{"compound": "the reaction Al(C2H5)3(g) + Rh(CH2CHCH2)(CO)2(g) → RhAl(s) + CH3CHCH2(g) + 3 C2H4(g) + 2 CO(g) + H2(g)", "method": "ωB97M(2) with measured sublimation enthalpies and rev-vdW-DF2's formation energy of the solid", "remark": "the same calculation in ωB97M-V missed its lab check", "ΔH_298K for the reaction [eV]": 0.55}
{"compound": "reaction 3 IrF6(g) + 19/6 Si3H8(g) → Ir3Si5(s) + 9/2 SiF4(g) + 38/3 H2(g)", "method": "ωB97M(2) with measured sublimation enthalpies and rev-vdW-DF2's formation energy of the solid", "remark": "the same calculation in ωB97M-V missed its lab check", "ΔH_298K for the reaction [eV]": -51.99}
{"compound": "reaction RuCl2(CO)3(g) + H2O(g) → Ru(s) + 3 CO(g) + 1/2 O2(g) + 2 HCl(g)", "method": "ωB97M(2) with measured sublimation enthalpies", "remark": "the same calculation in ωB97M-V missed its lab check", "ΔH_298K for the reaction [eV]": 3.75}
{"compound": "reaction 7 Al(CH3CH(CH2)CH3)3(g) + TiF4(g) → Al3Ti(s) + 4 Al(CH3CH(CH2)CH3)2F(g) + 13 CH3C(CH2)CH3(g) + 13/2 H2(g)", "method": "ωB97M-V with measured sublimation enthalpies and rev-vdW-DF2's formation energy of the solid", "remark": "this method missed its lab check", "ΔH_298K for the reaction [eV]": 6.59}
{"compound": "the reaction Rh(acac)3(g) + 57/4 O2(g) → Rh(s) + 9 CO2(g) + 6 CO(g) + 21/2 H2O(g)", "system": "acac: acetylacetonate", "method": "ωB97M(2) with measured sublimation enthalpies", "remark": "the same calculation in ωB97M-V missed its lab check", "ΔH_298K for the reaction [eV]": -57.24}
{"compound": "the reaction Mo(PF3)6(g) + 18 HCHO(g) → Mo(s) + 18 CO(g) + 6 PH3(g) + 18 HF(g)", "method": "ωB97M-V with measured sublimation enthalpies", "remark": "this method missed its lab check", "ΔH_298K for the reaction [eV]": 11.72}
{"compound": "reaction Ti(N(CH3)2)4(g) + 2 Al(CH3)2Cl(g) → TiAl(s) + Al(CH3)Cl2(g) + 1/2 HN(CH3)2(g) + 7/2 CH3NCH2(g) + 3 CH4(g)", "method": "ωB97M(2) with measured sublimation enthalpies and rev-vdW-DF2's formation energy of the solid", "remark": "the same calculation in ωB97M-V missed its lab check", "ΔH_298K for the reaction [eV]": 2.88}
{"compound": "reaction Pt(PF3)4(g) + 1/2 Si2H6(g) → PtSi(s) + 4 PF3(g) + 3/2 H2(g)", "method": "ωB97M-V with measured sublimation enthalpies and rev-vdW-DF2's formation energy of the solid", "remark": "this method missed its lab check", "ΔH_298K for the reaction [eV]": -0.16}
{"compound": "reaction Ta(CH3)3Cl2(g) + 5 SiH2I2(g) → TaSi2(s) + 5/2 SiI4(g) + 1/2 SiCl2(g) + 3 H2(g) + 3 CH4(g) + HCl(g)", "method": "ωB97M(2) with measured sublimation enthalpies and rev-vdW-DF2's formation energy of the solid", "remark": "the same calculation in ωB97M-V missed its lab check", "ΔH_298K for the reaction [eV]": -2.54}
{"compound": "reaction TiBr4(g) + 2 Si2H6(g) → TiSi2(s) + 2 SiBr2(g) + 6 H2(g), per TiBr4 consumed", "method": "ωB97M-V with measured sublimation enthalpies and rev-vdW-DF2's formation energy of the solid", "remark": "this method missed its lab check", "ΔH_298K for the reaction [eV]": 1.06}
{"compound": "reaction NiCp2(g) + 2/3 Si3H8(g) → NiSi2(s) + 2 CpH(g) + 5/3 H2(g)", "method": "ωB97M-V with measured sublimation enthalpies and rev-vdW-DF2's formation energy of the solid", "remark": "this method missed its lab check", "ΔH_298K for the reaction [eV]": -2.34}
{"compound": "reaction Ru(EtCp)2(g) + AlH3(N(CH3)3)(g) → RuAl(s) + 2 cyclo[C(CHCH3)CHCHCHCH](g) + N(CH3)3(g) + 5/2 H2(g)", "method": "ωB97M(2) with measured sublimation enthalpies and rev-vdW-DF2's formation energy of the solid", "remark": "the same calculation in ωB97M-V missed its lab check", "ΔH_298K for the reaction [eV]": 2.17}